Computed values

When an O atom (bonded to 1 In, 1 Ga and 1 Zn; 3.25 Å from the defect) at an O vacancy (charge 0; the missing O was bonded to 1 In and 2 Zn; nearest metals Zn at 1.9 Å, In at 1.9 Å, Zn at 2.3 Å, Ga at 2.8 Å and Ga at 3.0 Å) in amorphous InGaZnO₄ (a-InGaZnO₄) is calculated with LAK on r2SCAN geometries (remark: such values missed their lab check; a learned potential made the glass), the nuclear quadrupole coupling constant C_Q of ¹⁷O is 4.90 MHz.